DFT (r2SCAN) predicts that a near-interface Si dangling bond with three C back-bonds at SiO2/4H-SiC(11-20) (0.8 Å into the 4H-SiC from interface 1, total charge 0, reaction: Si-H + HF → Si-F + H2) (remark: one path at one site in one model; only H's modes are counted; not checked against measurements) has a ZPE(TS) − ZPE(initial state), H isotope of -0.129 eV, a zero-point vibrational energy (ZPVE) correction to the forward barrier height, deuterium case of -0.091 eV, a zero-point contribution to the barrier of the back reaction with hydrogen of -0.090 eV, a ΔZPE of the reverse barrier with deuterium of -0.064 eV, a ZPE correction to the reaction energy (H) of -0.039 eV and a ZPE(final state) − ZPE(initial state), D isotope of -0.028 eV. transition-state theory on r2SCAN+rVV10 gives the reaction P=O + HCl → P(Cl)-OH of one molecule with one P=O bond in PSG with a 1:8 P:Si atomic ratio (modeled as Si32P4O74) (one typical 1.45 Å bond, attacked P center with r_P–O = 1.45/1.57/1.57/1.58 Å, O of P=O coordinated by 1 P) (remark: not checked against measurements; the glass is a bond-switching model; may be several orders of magnitude too high; no tunnelling or back reaction) a log10 of the first-order rate constant in s⁻¹ at 25 °C for a molecule adjacent to the bond of -10.3 and a decadic logarithm of the rate in s⁻¹, normalised per bond, with the dissolved molecules in equilibrium with 1 bar of gas at 25 °C of -14.0. RPBE-D3//r2SCAN+rVV10 gives SiH2Cl2 adsorbed on As-S dimer-terminated GaAs(100)-(2×2) (molecular adsorption, coverage 0.78 nm⁻²) (remark: not checked against measurements) a ΔE_ads (negative means binding) of -0.50 eV. DFT (r2SCAN) predicts that a Ga atom (bonded to 4 O at 1.82 to 1.93 Å) in amorphous mixed oxide of indium, gallium and zinc in the atomic proportions 3:1:1 (quenched sample no. 7, free of defects) (remark: such values missed their lab check; a learned potential made the glass) has a ⁷¹Ga quadrupole coupling constant (C_Q) of -16.0 MHz and an EFG asymmetry parameter η of 0.66. rev-vdW-DF2 predicts that the saddle-point configuration for an inward Si hop at the Cu(100) surface (1.7 silicon atoms per square nanometre, between its most stable site on the surface and its most stable site 2.15 to 4.3 Å down) (remark: a whole plane shifted sideways, so it may depend on the slab's size; the saddle leads to a state with a displaced host atom) has a Si vibrational frequency (lower of two transverse modes, frozen lattice) of 349 1/cm and a vibrational wavenumber of Si in the frozen host (upper of two modes normal to the path) of 359 1/cm. ωB97X-D3(BJ) gives the homogeneous gas-phase silylation step IrCl(CO)3 + Si2Cl6 → Ir(SiCl3)(CO)3 + SiCl4 an entropy change at 298 K and 1 bar from the separated reactants to the singlet activated complex of step 1 of 2 of -202.4 J/(mol K) and a zero-point energy contribution to the transition-state enthalpy relative to the separated reactants (singlet pathway, step 1 of 2) of 2.5 kJ/mol. HSE06 ΔSCF on r2SCAN+rVV10 geometries gives an N atom (in C6H14N; bonded to 2 C, and to 2 Zn of the surface) of the adsorbed product of the step SiH3* → SiH2* + H* (earlier: SiH3(NiPr2) dissociates at its bond to NiPr2) on clean wurtzite ZnO(10-10) (adsorbate coverage of 0.75 per nm²) (remark: not checked against measurements; the product may have lower forms) a ΔE_B(N 1s) relative to gaseous SiH3(NiPr2) (reference N bound to 2 C and Si) of -1.09 eV. PBE0-D3(BJ) on r2SCAN+rVV10 geometries gives the reaction C-C + HBr → C-Br + H-C of one molecule with one C-C bond in a-C:H network whose H atomic fraction is 36% (represented by C96H54) (at one 1.58 Å bond picked for a low transition state, with the attacked C bonded to 1 H and 2 C, and the leaving C to 4 C at angles of 91°, 113° and 133° to the bond) (remark: the glass is a bond-switching model; the search may have missed a lower form) a theoretical cell bandgap at the Γ point after the reaction of 3.60 eV. PBEsol ΔSCF on r2SCAN geometries predicts that the C_i–Ge_C center in diamond (carbon) (charge -2, atom: C with 3 C at 1.32 to 1.38 Å, part of the defect) (remark: such values missed their lab check; one k-point can split like atoms by about 0.3 eV) has a C 1s core-level binding energy shift from the defect-free crystal of -7.04 eV. rev-vdW-DF2 predicts that a 2-atom Sb cluster on bare MgO(100) (lowest form found, unreacted with the surface) (remark: the same calculation in r2SCAN+rVV10 missed its lab check; the flat form isn't level) has an E_b = [n E_adatom/slab − E_cluster/slab − (n − 1) E_slab]/n of 1.23 eV, a reaction energy for cluster(N) → cluster(N−1) + isolated adatom, all adsorbed of 2.46 eV and a cluster binding energy per atom with respect to atoms in vacuum (> 0 if bound) of 1.93 eV. HSE06 ΔSCF on r2SCAN+rVV10 geometries gives a surface In atom (bonded to 5 O; 1.5 Å below the adsorbate-free surface's top heavy atom) beside the adsorbed product of the step O-GaMe2* + H2O → O-GaMe(OH)* + CH4 (earlier: GaMe3 binds at O-H and loses Me as CH4) on bixbyite-phase In2O3(111) after hydroxylation, with 3.4 OH/nm² in bridging positions (adsorbate coverage of 0.56 per nm²) (remark: its lab check passed, but had no case like this; its calibration, in a metal, may not carry over; the product may have lower forms) an E_B(In 3d5/2) (adsorbate-free surface E_vac = 0, calibrated to one experimental line) of 448.81 eV. DFT (r2SCAN) gives the recoil ejection of O from the surface of bare amorphous InGaZnO4 (kick along the outward normal to the O atom, which has 1 O-Zn and 2 O-Ga bonds to the surface and lies 0.90 Å below the highest atom, 1.16 nm² cell at 0 K) (remark: not checked against measurements; a learned potential made the glass) an unrelaxed removal energy of neutral O (all atoms fixed) of 7.34 eV. optB88-vdW//rev-vdW-DF2 gives the reaction Hf(CH3O)(MeCp)2N* → Hf(CH3O)(MeCp)2* + N* on Hf/N-terminated HfN(100) (remark: the same calculation in rev-vdW-DF2 missed its lab check) an intrinsic activation energy of the surface step, from the adsorbed reactant of 2.73 eV. harmonic transition-state theory on r2SCAN+rVV10//rev-vdW-DF2 gives Ta(CH3O)5(NH2)* isomerization to Ta(CH3OH)(CH3O)4(NH)* on ε-TaN(10-11) (N termination) (remark: the same calculation in rev-vdW-DF2 missed its lab check on barriers; the barrier may be far too high, as the path may not begin at the reactant's lowest pose; only an estimate, as no saddle converged) a log10 k_f(200 °C) in s⁻¹ of 5.7, a log10 k_f(300 °C) in s⁻¹ of 7.3, a log10 k_f(400 °C) in s⁻¹ of 8.4 and a log10 k_b(300 °C) in s⁻¹, backward reaction of 7.4. HSE06 on r2SCAN geometries gives an O atom (bonded to 2 In, 1 Ga and 1 Zn at 2.01 to 2.11 Å) in amorphous In-Ga-Zn oxide (In:Ga:Zn = 3:2:1) (defect-free, quenched sample 7) (remark: such values missed their lab check; a learned potential made the glass) a NQCC C_Q for ¹⁷O of 2.60 MHz. ωB97M-V/SMD//B3LYP-D4 gives the third transition state in the aqueous cleavage of the Si-N bond of Si(NH2)3-NHSiF3 (a cluster model of silicon nitride) by HF with H3O⁺ (3 further explicit waters, etchant at 1 mol/L, its parts already together, associative path; at this point: Si-O forms) a Wiberg bond index (WBI) for the Si-N bond to the departing group of 0.67, a net atomic charge of the silicon centre from intrinsic atomic orbitals of 1.79 e, an IAO-derived partial atomic charge on the N being displaced of -1.23 e and a Wiberg bond index of the forming Si–O bond of 0.09.